Simulation summary

| Compound | Space group | System | Functional | Remark | Result |
|---|---|---|---|---|---|
| dissociation of gaseous GeCl into Ge and Cl atoms | - | - | B2GP-PLYP-D3(BJ)//ωB97X-D3(BJ) | not checked against measurements; an atom's spin-orbit lowering may be too small | bond cleavage energy at 0 K 4.03 eV |
| Ni substituting for Al at the coincidence interface of NiAl(110) with Ta-terminated WC-type TaN(0001) | - | one antisite atom per 1.51 nm², matched at 13:20 surface cells, rotated by 16.1°, TaN strained by 1.5% and -0.6% | r2SCAN | this method missed its lab check; an idealized interface, with no sites tried inside the TaN; the host has moments that may be an artifact; the conductor would break within itself first | Rice–Wang ΔW_sep per antisite atom, antisite on the NiAl fracture surface (negative = embrittling) 0.92 eV; change in work of separation normalized by interface area, antisite atom on the NiAl fracture surface 0.10 J/m2 |
| amorphous mixed oxide of indium, gallium and zinc in the atomic proportions 2:1:1 | - | O atom (bonded to 3 In and 1 Zn; 2.79 Å from the defect) at interstitial H (charge +1; as a hydroxyl; nearest metals Zn at 2.4 Å, In at 2.6 Å, Zn at 2.6 Å, Ga at 2.7 Å and In at 2.8 Å) | HSE06 on r2SCAN geometries | such values missed their lab check; a learned potential made the glass; includes a lasting rearrangement of the glass | nuclear quadrupole coupling constant C_Q of ¹⁷O 1.55 MHz |
| an adlayer of CN on Si-terminated Mo5Si3(110) | - | 1.01 nm² cell | rev-vdW-DF2 | not checked against measurements | Ē_f per adsorbate (θ = 1.0 nm⁻², zero of energy: CH4(g), NH3(g), H2(g)) 1.91 eV; Ē_f per adsorbate (θ = 3.0 nm⁻², zero of energy: CH4(g), NH3(g), H2(g)) 2.00 eV; Ē_f per adsorbate (θ = 5.0 nm⁻², zero of energy: CH4(g), NH3(g), H2(g)) 2.35 eV; Ē_f per adsorbate (θ = 6.0 nm⁻², zero of energy: CH4(g), NH3(g), H2(g)) 2.46 eV; Ē_f per adsorbate (θ = 7.0 nm⁻², zero of energy: CH4(g), NH3(g), H2(g)) 2.55 eV |
| Pca2₁ HfO2 with Y on 6.25% and Ta on 6.25% of the cation sites | - | (001) film, -2% biaxial strain, one Hf28Y2Ta2O64 SQS | HSE06 on r2SCAN+rVV10 geometries | not checked against measurements | computed E_g (counting any defect levels) 5.39 eV |
| dissociative (e,2e) reaction of gas-phase GeF2Cl2 leading to neutral GeFCl2 and the F⁺ ion | - | - | CCSD(T)//ωB97X-D3(BJ) | not checked against measurements | thermodynamic energy threshold E_thr at 0 K 22.63 eV |
| the gas-phase reaction SiMe3(NC4H8) + NH3 → SiMe2(NH2)(NC4H8) + CH4 | - | NC4H8: pyrrolidino | ωB97M(2)//PBE0-D3(BJ) | not checked against measurements; the barrier from the reactants' complex may be much higher | Δ‡H (one step, 298 K, from separated reactants) 211.4 kJ/mol |
| amorphous SiO2 with 4.1 OH per nm² | - | reaction O-H* + RuCp2 → O-Ru(C5H5)* + CpH (RuCp2 = bis(cyclopentadienyl)ruthenium) at a full inhibitor layer of bis(dimethylamino)dimethylsilane (bound by SiMe2(NMe2)2 + H* → SiC4H12N* + C2H7N; 2.1 per nm²), less one molecule per cell,, 1.45 nm² cell | r2SCAN+rVV10 | one patch of a glass that a learned potential made; the reference layer relaxed to a lower form; the slab has a lower form | transition-state Bader charge of the reacting O atom -1.47 e; transition-state Bader charge of the reacting H atom 0.47 e; transition-state Bader charge of the reacting Ru atom 0.78 e; transition-state Bader charge of the reacting C atom -0.18 e |
| F interstitial at the asymmetric Σ75 (3 -4 0)/(2 -11 10) grain boundary in bcc Mo (52.2°) | - | site ranked 1 of 129 by stability with a machine-learned interatomic potential (1 = most stable), 0.67 solute atoms/nm² | LAK + Landauer transport | the same calculation in r2SCAN missed its lab check on pure metals' clean boundaries | segregation-induced change in GB specific resistance 0.019 fΩ m²; RA product 1.02 fΩ m²; R̄ (incident from (3 -4 0) grain) 54.0 %; R̄ (incident from (2 -11 10) grain) 53.3 %; Landauer–Büttiker conductance per unit area 0.5268 ×10¹⁵ S/m² |
| layered hexagonal (held flat) GaN with Ti on 12.5% of the cation sites and compensating vacancies on 4.17% of the cation sites | - | stress-free, one quasi-random Ga40Ti6N48 cell | HSE06 on r2SCAN+rVV10 geometries | not checked against measurements | valence band offset relative to the wurtzite phase (anion-aligned) -0.14 eV; ΔCBM vs. wurtzite, anion alignment -0.25 eV |
| AlRu | Pm-3m | S_i migration, highest saddle point for 3D diffusion, S coordinated by 4 Ru and 3 Al, host Ru displaced from lattice sites | r2SCAN | - | closest S-Ru contact 2.08 Å; closest S-Al contact 2.12 Å; distance from S to the nearest ideal Ru lattice site (vacant) 1.24 Å; jump length of S 2.11 Å |
| Y substituting for Al at the (10-14) twin boundary in corundum Al2O3 | - | charge 0, one solute atom per 0.67 nm² | PBEsol | not checked against measurements; the fracture surfaces are metastable | effect of solute on work of separation, per solute atom, Rice-Wang (positive = cohesion-enhancing, negative = embrittling), ground-state solute site on either fracture surface -1.04 eV |
| rutile (TiO2) | - | interstitial Ni atom | HSE06 | - | distance between Ni and its nearest neighbor O in the +4 charge state 1.80 Å; distance between Ni and its nearest neighbor O in the +3 charge state 1.78 Å; distance between Ni and its nearest neighbor O in the +2 charge state 1.89 Å; distance between Ni and its nearest neighbor O in the +1 charge state 1.88 Å; distance between Ni and its nearest neighbor O in the 0 charge state 1.89 Å |
| an interstitial O2 molecule in amorphous InGaZnO4 (cooled at 3 K/ps) | - | at a site beside a void where it rests at charge 0 as a triplet O2 molecule, with O bonded to no metal, and O bonded to no metal | DD-PBE0 | a learned potential made the glass; not checked against measurements, and a related check on crystals missed; one site in one model | E_c − ε(-2/0) 0.68 eV; E_c − ε(-1/0) 0.82 eV; E_c − ε(-2/-1) 0.54 eV |
| gaseous CoOBr | - | name: bromooxocobalt | ωB97M-V//ωB97X-D3(BJ) | spin-contaminated | Br 4p component of the MO emptied upon vertical ionization 91 %; Co 3d component of the MO emptied upon vertical ionization 6 %; rms radius of the hole orbital for vertical ionization 1.4 Å |
| S substituting for Ni at the Σ3 (112)[1-10] symmetric tilt grain boundary in CsCl-type NiAl | - | with 1.24 solute atoms per square nanometre | PBEsol + Landauer transport | the same calculation in r2SCAN missed its lab check on pure metals' clean boundaries; may not be converged | segregation-induced change in GB specific resistance 0.241 fΩ m²; RA product 0.522 fΩ m²; ⟨R⟩, average electron reflection probability 35.4 %; Landauer–Büttiker conductance per unit area 0.6787 ×10¹⁵ S/m² |
| amorphous mixed oxide of indium, gallium and zinc in the atomic proportions 2:1:2 | - | Zn atom (bonded to 5 O; 2.69 Å from the defect) at interstitial H (charge -1; as a hydroxyl; nearest metals Ga at 2.4 Å, Zn at 2.4 Å, Zn at 2.6 Å, Zn at 2.7 Å and Zn at 2.9 Å) | HSE06 on r2SCAN geometries | such values missed their lab check; a learned potential made the glass; metals trap two of the electrons, and in HSE06 such forms are almost never as stable as charge +1; includes a lasting rearrangement of the glass | ⁶⁷Zn quadrupole coupling constant (C_Q) -20.3 MHz |
| Cl on O's site in amorphous In-Ga oxide (In:Ga = 2:1) | - | at an O site originally bonded to Ga at 1.86 Å, Ga at 1.94 Å, In at 2.26 Å | r2SCAN | a learned potential made the glass; not checked against measurements; one site in one model | energy change on filling the oxygen vacancy from ½Cl2 (charge 0 before and +1 after, Fermi level at the conduction band edge, negative if favourable) -3.06 eV; energy change on filling the oxygen vacancy from ½Cl2 (charge +2 before and +1 after, Fermi level at the conduction band edge, negative if favourable) -1.28 eV |
| monoclinic HfO2 | P21/c | In on Hf's site next to a vacancy of O, charge -2, spin 1/2, on the O site with 3 Hf at a mean 2.08 Å, about C1 symmetry, nucleus: Hf with 7 O at 2.08 to 2.23 Å, 3.33 Å from the atom with the most spin | HSE06 | hardly checked against measurements for such a metal; the orbital term is left out, and may be large; the isotropic part lacks core polarization | principal component of A(¹⁷⁷Hf) with the smallest absolute value -6.21 MHz; hafnium-177 hyperfine interaction tensor eigenvalue with the middle absolute value -15.3 MHz; principal component of A(¹⁷⁷Hf) with the largest absolute value -16.9 MHz |
| electron-impact ion-pair formation of V⁺ and H⁻ from gas-phase VH | - | - | CCSD(T)//ωB97X-D3(BJ) | not checked against measurements | thermodynamic energy threshold E_thr at 0 K 8.49 eV |
| gas-phase DEA reaction WH4 + e⁻ → WH3 + H⁻ | - | - | ωB97M-V//ωB97X-D3(BJ) | not checked against measurements | thermodynamic energy threshold E_thr at 0 K 2.19 eV |
| solid Mg(C13H25N2)2 (C13H25N2 has SMILES CC(=CC(C)=NC(C)(C)C)[N-]C(C)(C)C) | - | crystalline molecular solid, P21/c symmetry, primitive-cell Z = 4 | PBE0-D4//rev-vdW-DF2 | the same calculation in rev-vdW-DF2 missed its lab check on differences between like compounds | energy of sublimation in the static-lattice approximation 121.2 kJ/mol; sublimation enthalpy at 298 K, estimated as the static lattice energy magnitude minus 2RT 116.2 kJ/mol; DFT-D4 dispersion term in the electronic sublimation energy 143.1 kJ/mol |
| bond scission of adsorbed CH2CCH2 that gives CH2CCH* and H* on copper (111) | - | - | rev-vdW-DF2 | not checked against measurements | Δ_rE for separately adsorbed species 0.16 eV |
| Y (single atom) / free-standing 1L h-BN with divacancy | - | - | HSE06+rVV10 on r2SCAN+rVV10 geometries | the same calculation in r2SCAN+rVV10 missed its lab check | adsorption energy at the most stable site, relative to the isolated atom (positive = bound) 8.67 eV; penetration transition-state energy vs. free atom -6.58 eV; energy of the most strongly bound site measured from the adatom state on the pristine sheet -8.15 eV; relative energy of the pass-through transition state (zero: adatom on pristine sheet) -6.05 eV |